First-principles data

## orthorhombic RhIrLa (Imma, orthorhombic)
r²SCAN results
dimensionless electron–phonon coupling λel-ph: 0.315
conduction-electron mean free path at 300 K: 6.385 nm

## gamma-InSe (R3m)
HSE06+D3 results
minimum optical phonon frequency ω_min at the Γ point (imaginary modes negative): 39.68 1/cm